At the r²SCAN level, an O atom (bonded to 1 In, 1 Ga and 2 Zn; 3.82 Å from the defect) at interstitial H (charge +1; as a hydroxyl; nearest metals Zn at 2.5 Å, Ga at 2.5 Å, In at 2.6 Å, Zn at 2.6 Å and In at 2.9 Å) in amorphous InGaZnO4 (remark: not checked against measurements; a learned potential made the glass; includes a lasting rearrangement of the glass; without the cell's charged background, about 0.2 eV higher per unit of positive charge; with the core hole its sign may differ) shows an O 1s BE shift (initial state only) vs. mean O BE of the defect-free film of 0.09 eV and an initial-state ΔBE(O 1s) vs. the same atom without the defect of -0.27 eV.